Simulation summary

compound & case & functional & remark & root-mean-square radius of the extra electron's orbital in the fragmented anion [Å] \\
\hline
gaseous GaMe3(NH3) & name: amminetrimethylgallium & ωB97M-V//ωB97X-D3(BJ) & the ion is at best metastable & 2.4 \\